tetragonal Nb₅W₂ (I4/mmm, No. 139)
functional: HSE06
density of states within about 0.4 eV of the Fermi energy: 0.852 states/eV per atom

Na3Pb2Cl8 (P-1)
functional: PBEsol
density of states within about 0.4 eV of the Fermi energy: 0.307 states/eV per atom

Pt2Al3 (P-3m1), Si substituting for Pt, 1 in 18
functional: rev-vdW-DF2
density of states within about 0.4 eV of the Fermi energy: 0.180 states/eV per atom

L12 NbIr3, Bi substituting for Ir, 1 in 24
functional: PBEsol
density of states within about 0.4 eV of the Fermi energy: 0.426 states/eV per atom

trigonal NbS₃SeW (P3m1, No. 156)
functional: rVV10
density of states within about 0.4 eV of the Fermi energy: 0.402 states/eV per atom

monoclinic Pt₂S₂SeTe (P2/m, No. 10), V_Te[0] defect, supercell size: 24 atoms
functional: r2SCAN+rVV10
density of states within about 0.4 eV of the Fermi energy: 0.237 states/eV per atom

hexagonal CuPY (P6₃/mmc, No. 194), V_P[0] defect, supercell size: 24 atoms
functional: PBEsol
density of states within about 0.4 eV of the Fermi energy: 0.560 states/eV per atom

tetragonal Ti₅WZn₂ (I4/mmm, No. 139), Zr_Ti defect (next to 8 Ti, 2 W and 4 Zn), 1-in-20 replacement
functional: PBEsol
density of states within about 0.4 eV of the Fermi energy: 1.269 states/eV per atom

Ta5Ti6NbAl12 (I4/mmm)
functional: r2SCAN
density of states within about 0.4 eV of the Fermi energy: 0.613 states/eV per atom
enthalpy of mixing ΔH_mix from the P4/mmm end members TiNbAl₂ and TaTiAl₂: 1.182 meV/atom

trigonal Al₃CuLa₃Pd₂ (P31m, No. 157), Gd_La defect, 1-in-9 replacement
functional: r2SCAN
density of states within about 0.4 eV of the Fermi energy: 0.497 states/eV per atom
spin polarization P close to the Fermi level: 0.50 %
total spin moment per cell: 7.21 μ_B
largest local spin magnetic moment μ_spin: 6.864 μ_B

orthorhombic Mo₃NbTa₄ (Pmmm, No. 47), Ta_Nb[0] defect, supercell size: 32 atoms
functional: r2SCAN+SOC
density of states within about 0.4 eV of the Fermi energy: 0.900 states/eV per atom

rhombohedral CHf₆N₅ (R3̄, No. 148), As_N defect (site 1 of 3), 1-in-20 replacement
functional: WC
density of states within about 0.4 eV of the Fermi energy: 0.231 states/eV per atom

SnCdSe2 (P4/mmm), In substituting for Cd, 1 in 8
functional: r2SCAN
density of states within about 0.4 eV of the Fermi energy: 0.191 states/eV per atom

orthorhombic ordered Al₀.₂₅In₀.₇₅P (Cmce, No. 64)
functional: HSE06
density of states within about 0.4 eV of the Fermi energy: 0.185 states/eV per atom

ZrTiSe3Te (Pm), As substituting for Te (next to 2 Ti and 1 Zr), 1 in 4
functional: optB88-vdW
density of states within about 0.4 eV of the Fermi energy: 0.333 states/eV per atom

delta-Al₃FeSi₂ (Pbcn, No. 60)
functional: HSE06
density of states within about 0.4 eV of the Fermi energy: 0.211 states/eV per atom